[r2SCAN+rVV10] Ge5Se6 in #12: formation energy per atom = -0.17 eV/atom
[r2SCAN+rVV10] Ba2Pd in #62: formation energy per atom = -0.36 eV/atom
[r²SCAN] ScIn3S6 in #141: formation energy per atom = -1.10 eV/atom
[r2SCANh] InIrO4 in #14: formation energy per atom = -1.20 eV/atom
[r²SCAN] Sc4PtGa3 in #25: formation energy per atom = -0.84 eV/atom
[r²SCAN] Mn2CoAl in #216: formation energy per atom = -0.29 eV/atom
[r²SCAN] HfZr4N5 in #166: formation energy per atom = -1.95 eV/atom
[r²SCAN] Y3Si5 in #190: formation energy per atom = -0.72 eV/atom